formula; symmetry; system; theory; remark; result
BN; F-43m; recoiling B atom, bonded to 4 N, 184-atom cell at 0 K, kicked along [0.34 0.92 -1], 49° from pointing at a bonded neighbour, on a line that passes 0.6 Å from the B atom 2.5 Å ahead, one trajectory after a recoil of 74 eV; RPBE on r2SCAN geometries; not checked against measurements; energy stored in the relaxed damage 14.09 eV
Si₂N₂O (disilicon dinitride oxide); -; primary knock-on silicon atom, in sinoite (c < b < a), an atom bonded to 3 N and 1 O in a 200-atom cell at 0 K, recoiling along [-1 0.3 -0.33], 23° off-bond, 0.6 Å from the O atom 1.5 Å ahead, one 32.6 eV recoil event; HSE06 on r2SCAN geometries; not checked against measurements; energy stored in the relaxed damage 7.41 eV
GaSb (gallium antimonide); No. 216; primary knock-on gallium atom, [-1 0.15 0.55] recoil in a 144-atom cell at 0 K, 4-fold Sb coordination, launched 46° from the vector to a bonded neighbour, initial line of flight passing 1.2 Å from the Sb atom 4.9 Å ahead; r2SCAN molecular dynamics; "not checked against measurements; the atoms were still rearranging at a trajectory's end"; energy stored in the relaxed damage (after a recoil of 24.8 eV) 1.40 eV
AlF₃ (aluminum fluoride); -; primary knock-on fluorine atom, α-AlF₃ structure, struck atom bonded to 2 Al, 176-atom cell, T = 0 K, recoil about 3° from one bond vector, aimed at that neighbour, 3° off the nearest bond vector, 124° to the c axis, passing 0.1 Å from the Al atom 1.8 Å ahead, one 56.3 eV recoil run; HSE06 on r2SCAN geometries; not checked against measurements; energy stored in the relaxed damage 5.57 eV
WS₂ (tungsten disulfide); -; primary knock-on tungsten atom, 2H stacking, CN = 6 (S), N = 150 atoms, T = 0 K, lattice from r2SCAN+rVV10, recoil tilted ~3° from [0001], 48° from the vector to a bonded atom, impact parameter b = 0.2 Å for the S 4.7 Å downrange; r2SCAN molecular dynamics; "not checked against measurements; run without spin, though a magnetic state lies lower"; energy stored in the relaxed damage (after a recoil of 15.7 eV) 8.28 eV
HfO₂ (hafnium oxide); -; primary knock-on oxygen atom, m-phase (baddeleyite, a < b < c, β = 99°), PKA coordinated by 3 Hf, 192 atoms, T = 0 K, recoil along [0.28 -0.91 -1] at 45° to a bonded-neighbour direction, passing 0.3 Å from the O atom 2.5 Å downrange, one trajectory, E_PKA = 39.1 eV; HSE06 on r2SCAN geometries; not checked against measurements; energy stored in the relaxed damage 5.21 eV
MoS2; -; recoiling S atom, 2H polytype, bonded to 3 Mo, 150-atom cell at 0 K, at r2SCAN+rVV10's lattice, kicked along [0.7 0.3 -1 0.48], 31° from pointing at a bonded neighbour, on a line that passes 0.8 Å from the S atom 4.4 Å ahead, one trajectory after a recoil of 51.4 eV; RPBE on r2SCAN geometries; not checked against measurements; energy stored in the relaxed damage 6.00 eV